a Ga dangling bond (backed by three N) near the interface of SiO2 on the polar faces of Al0.25Ga0.75N, 0.6 Å into the Al0.25Ga0.75N from interface 1, the metal face, (0001), of Al0.25Ga0.75N against SiO2, total charge 0, reaction: among the atoms of Ga• + HF, a step that breaks O-H and forms O-H
functional: RPBE
remark: one path at one site in one model; not checked against measurements
energy of the final state relative to the neutral dangling bond alone and HF in the gas: 0.34 eV
reaction energy from separated reactants to separated products: 1.08 eV

a Si dangling bond (backed by two Si and one O) near the interface of HfO2 on Si(001), 0.4 Å into the Si from interface 1, the upper (001) face of Si against HfO2, total charge 0, reaction: Si• + HF → Si-F + H
functional: HSE06 hybrid DFT
remark: one path at one site in one model; the released atom ends up bonded, not free; an end point may not be fully relaxed; not checked against measurements
energy of the final state relative to the neutral dangling bond alone and HF in the gas: -0.86 eV
reaction energy from separated reactants to separated products: -0.15 eV